Simulation summary

[ωB97M-V/SMD//B3LYP-D4] Si–C bond cleavage in Si(NH₂)₃-CH₂SiH₃ (a cluster model of SiCN) by F⁻ in aqueous solution, extra explicit waters: 3, etchant: 1 M, mechanism: associative (remark: this method missed its lab check): Gibbs energy of the reactant complex relative to the separated reactants (25 °C) = 28.6 kJ/mol, Gibbs energy of the first transition state relative to the separated reactants (Si-F forms, 25 °C) = 72.7 kJ/mol, Gibbs energy of the intermediate relative to the separated reactants (adduct, 25 °C) = 62.4 kJ/mol, Gibbs energy of the second transition state relative to the separated reactants (Si-C breaks and H transfer, 25 °C) = 144.9 kJ/mol, Gibbs energy of the product complex relative to the separated reactants (25 °C) = -43.9 kJ/mol
[r²SCAN] IrAl (space group Pm-3m), free-standing 1.21 nm diameter [110] nanowire, 36 atoms per repeat, as Al18Ir18 (remark: magnetic here, unlike the bulk, perhaps spuriously; functionals differ widely on its moments): density of states at the Fermi level = 0.446 states/(eV atom)
[r2SCAN on HSE06 geometries] HfSiO4 (space group I41/amd), vacancy of Si, charge 0, spin 1, about C1 symmetry, nucleus: O with 1 O at 1.21 Å, part of the defect and with the most spin (remark: a lower, rearranged state exists; the state is in doubt): quadrupole coupling eQVzz/h of ¹⁷O = -8.89 MHz, net spin on the atom (in its Voronoi cell) = 1.036 electrons
[r2SCAN+rVV10] Ru(0001), with a quarter layer of O in hcp hollows (2×2), N atom (bonded to 3 H, and to Ru of the surface) of intact adsorbed NH3, coverage 0.99 per nm²: bond length N-H = 1.02 Å, bond length N-Ru (to the surface) = 2.18 Å, height above the adsorbate-free surface's top heavy atom = 1.0 Å
[r2SCAN+rVV10] Ce-doped monoclinic Hf₀.₅Zr₀.₅O₂ (P21/c) with 6.25% of cation sites substituted, Hf₁₅Zr₁₅Ce₂O₆₄ SQS supercell, one configuration, matched to the polar phase's (111) plane at 0% biaxial strain, own lowest-energy orientation (remark: not checked against measurements; the monoclinic phase is strongly distorted): energy relative to the polar Pca21 film = 44.7 meV per formula unit
[r2SCAN+rVV10] a free-standing (112) film of 8 cation layers cut from anatase (I41/amd) TiO2, bare (remark: not checked against measurements; these methods wrongly put other TiO2 phases below rutile): energy relative to the bulk rutile (P42/mnm) phase = 264.5 meV per cation, energy of the crystal that it was cut from relative to the bulk rutile (P42/mnm) phase = -4.3 meV per cation
[PBE0-D3(BJ)] gas-phase reaction In(OEt)3 + H2O → In(OH)(OEt)2 + EtOH: magnitude of the transition state's imaginary frequency = 860 cm-1, O-H distance in the transition state (breaking bond) = 1.196 Å, In-O distance in the transition state (breaking bond) = 2.144 Å, O-H distance in the transition state (forming bond) = 1.234 Å, In-O distance in the transition state (forming bond) = 2.173 Å
[ωB97X-D3(BJ)] gas-phase reaction Ru(C2H5)Cp(CO) + Si(OOH)(OSiH3)3 → RuH(OOSi(OSiH3)3)(C2H5)Cp(CO), second reactant: a molecular model of a hydroperoxide; surface modeled: silica (remark: a species has a lower, rearranged form): reaction entropy at 298 K and 1 bar = -220.6 J/(mol K), zero-point contribution to the reaction enthalpy = 3.3 kJ/mol
[r²SCAN] indium aluminum nitride (InAl₇N₈) (space group Cm, no. 8), substitutional Mn on the Al site (MnAl), ordered alloy, Wyckoff position 4b, coordinated by 4 N at an average distance of 1.90 Å: local moment on the Mn atom (charge 0, in its PAW sphere) = 3.62 μB, local moment on the Mn atom (charge -1, in its PAW sphere) = 4.29 μB
[LAK on r2SCAN geometries] ZnO (space group P63mc) doped with 2.6×10²¹ cm⁻³ Y (6.25% of the Zn sublattice), without spin-orbit coupling, periodic arrangement of neutral dopant atoms, undoped bulk r2SCAN cell dimensions (remark: not checked against measurements): Fermi level above the conduction band edge = 1.690 eV
[HSE06 on r2SCAN geometries] amorphous indium gallium zinc oxide with an atomic ratio of In:Ga:Zn = 2:2:1, In atom (bonded to 6 O; 4.00 Å from the defect) at interstitial H (charge -1; as a hydroxyl; nearest metals Zn at 2.4 Å, Zn at 2.5 Å, In at 2.8 Å, In at 2.9 Å and In at 2.9 Å) (remark: such values missed their lab check, which had only other elements; a learned potential made the glass; metals trap two of the electrons, and in HSE06 such forms are almost never as stable as charge +1; includes a lasting rearrangement of the glass): quadrupole coupling C_Q of ¹¹⁵In = -255 MHz
[ωB97M-V//ωB97X-D3(BJ)] gaseous Re(NH2), name: amidorhenium (remark: not checked against measurements; a structure keeps a stray imaginary mode): adiabatic electron affinity = 0.67 eV
[r²SCAN] Σ3 (11-1)/(-1-15) asymmetric tilt boundary with a [1-10] tilt axis in diamond-structured Ge (remark: may depend on the cell's size): shortest Ge-Ge distance = 2.41 Å
[r2SCAN+rVV10] bare AlN(10-10) surface, surface Al atom (bonded to 3 N, and to O of the adsorbate; 0.1 Å below the adsorbate-free surface's top heavy atom) beside intact adsorbed acetylacetone (enol), θ = 1.08 nm⁻² (remark: at best metastable, as a reacted form is lower): shortest bond length Al-N = 1.78 Å, longest bond length Al-N = 1.88 Å, bond length Al-O (to the adsorbate) = 1.92 Å
[r²SCAN] vanadium aluminum carbide (space group P6₃/mmc, no. 194), H at an interstitial site (Hᵢ), a further low-energy site, H surrounded by 3 Al and 2 V, offset 1.67 Å from the closest undisplaced Al position (remark: rough, from a coarse k-mesh): relaxation volume = 1.0 Å³
[CCSD(T)//ωB97X-D3(BJ)] cleavage of the ScCl₂–NCO bond in gas-phase ScCl₂(NCO) (remark: not checked against measurements): bond dissociation energy at 0 K = 5.61 eV
[transition-state theory on r2SCAN+rVV10] Co(0001) (clean surface), reaction [C6H5N]H* + Hf(NMe2)4 → [C6H5N]Hf(NMe2)3* + HNMe2 (Hf(NMe2)4 = tetrakis(dimethylamido)hafnium) at a full inhibitor layer of aniline (bound by aniline → C6H6N* + ½ H2; 2.0 per nm²), less one molecule per cell,, 1.47 nm² slab cell, gas phase at 10 Pa (remark: not checked against measurements; with estimated vibrations): log10 of the net rate per site in s⁻¹, ignoring competing reactions (150 °C) = 3.3, log10 of the net rate per site in s⁻¹, ignoring competing reactions (250 °C) = 1.7, log10 of the net rate per site in s⁻¹, ignoring competing reactions (350 °C) = 0.6
[r2SCAN+rVV10] one Cr atom on free-standing monolayer h-BN with a single B vacancy, at 4% biaxial tension (remark: this method missed its lab check): binding energy (at its deepest site, against the free atom, positive if bound) = 9.31 eV, energy relative to the free atom (at the transition state for passing through) = -8.53 eV, energy relative to bulk Cr (at its deepest site) = -5.56 eV, energy relative to bulk Cr (at the transition state for passing through) = -4.78 eV, energy relative to an adatom on the pristine sheet (at its deepest site) = -9.00 eV, energy relative to an adatom on the pristine sheet (at the transition state for passing through) = -8.22 eV
[DD-r2SCAN] baddeleyite-type hafnia, F-Ti pair (Fᵢ–Ti_Hf), most favourable atomic arrangement for each defect charge (remark: the pair may not be bound; not checked against measurements): transition level above valence band (-2/-3) = 5.86 eV, pressure coefficient of the transition level's height above the valence band (-2/-3) = 42 meV/GPa, pressure coefficient of the transition level's depth below the conduction band (-2/-3) = -34 meV/GPa
[r2SCAN+rVV10] β-Si3N4(0001) with 6.0 NH2 and 6.0 NH per nm², gain peak (mostly the symmetric Si-H stretch of SiH2 bonded to I and N) in the infrared difference spectrum (after less before, reacting groups only, field normal to the surface, 20 cm-1 line width) of the step N-H* + SiH2I2 → N-SiH2I* + HI, 1.5 nm² cell (remark: such values missed their lab check in r2SCAN+rVV10; the product may have lower forms): harmonic wavenumber = 2222 cm-1
[a collision-limit estimate on r2SCAN-D4//PBE0-D3(BJ)] the gas-phase reaction PH2(NH2) → PH2 + NH2 (remark: not checked against measurements): log10 of an upper bound on the high-pressure rate constant in s⁻¹ (200 °C) = -14.7, log10 of an upper bound on the high-pressure rate constant in s⁻¹ (300 °C) = -9.1, log10 of an upper bound on the high-pressure rate constant in s⁻¹ (400 °C) = -5.1
[r2SCAN molecular dynamics] Si(100)-(2×1), with one H on each dimer atom, one impact of a neutral 25 eV Ar atom, incident along the normal, on a line that passes 0.35 Å from H 1.4 Å above the top and 0.28 Å from Si at the top, slab at 0 K (remark: one trajectory, not a mean): kinetic energy of the atoms that stay (at the run's end, after 420 fs) = 4.86 eV, gain in potential energy (at the run's end, after 420 fs) = 13.22 eV, energy carried off by the damping that stands for the surrounding solid (at the run's end, after 420 fs) = 6.00 eV
[r²SCAN] zirconium dioxide (space group P4₂/nmc, no. 137), tetragonal structure, in shear on (010) along [100], other stresses relaxed: true shear stress (at 1.4% shear strain) = 2.39 GPa, true shear stress (at 3.5% shear strain) = 5.95 GPa, true shear stress (at 7% shear strain) = 11.6 GPa
[B3LYP-D4/C-PCM] first saddle point along the Si–O bond-breaking path for Si(OH)₃-OSi(OH)₃ (SiO₂ cluster model) + F⁻ in water, 6 further explicit waters, etchant at 1 mol/L, associative path; at this point: Si-F forms: Si-O distance (bond to the leaving group) = 1.626 Å, magnitude of the imaginary frequency = 173 cm-1, Si-F distance (forming bond) = 2.158 Å, angle between the forming bond and the bond to the leaving group = 84 degrees